DFT results

Within PBE, monoclinic Tm$_{4}$Mn$_{2}$FeC$_{6}$ [C2/m, monoclinic] is found to have an a-axis length of 7.494 Å, a lattice parameter b of 5.806 Å, a c-axis length of 8.374 Å and a conventional-cell β of 95.40 °.

Within PET-OMat-S (machine-learned potential), rhombohedral InBP$_{2}$ [R3m, rhombohedral] (under biaxial strain of -1.5% in the (10-10) plane) is found to have a volume of 18.0 Å³/atom.

Within PET-MAD-S 1.6+D3(BJ) (machine-learned potential), monoclinic WMoS$_{2}$Se$_{2}$ [Cm, monoclinic] (shear strain of +2.4% between the [010] and [001] directions) is found to have a strain energy E$_{s}$ of 2.836 meV/atom and a shear stress τ of 1.954 GPa.

Within PBE, rhombohedral MgGeN$_{2}$ [R3m, rhombohedral] (under biaxial strain of +2% in the (0001) plane) is found to have a wavenumber of the lowest-lying optical phonon at the Brillouin zone centre (negative if imaginary) of 159.2 cm⁻¹.